First-principles data

transition-state theory on rev-vdW-DF2//r²SCAN+rVV10 run on amorphous Al2O3 with 7.2×10¹⁴ OH/cm², Mo(CO)6 adsorbed on a full inhibitor layer of iodoethane (bound by EtI + H* → C2H5* + HI; 4.5 per nm²), less one molecule per cell,, 1.11 nm² slab cell, gas phase at 10 Pa (remark: not checked against measurements; one patch of a glass that a learned potential made; the slab has a lower form; with estimated vibrations) finished: log10 of the equilibrium fractional coverage by the intact molecule at 250 °C, ignoring reactions = -8.9
transition-state theory on rev-vdW-DF2//r²SCAN+rVV10 run on NH-covered TiN(111) with one group on every site that the next nitrogen layer would occupy, tetrakis(dimethylamido)hafnium adsorbed, 0.93 nm² slab cell, gas phase at 10 Pa (remark: not checked against measurements) finished: log10 of the equilibrium fractional coverage by the intact molecule at 250 °C, ignoring reactions = -9.1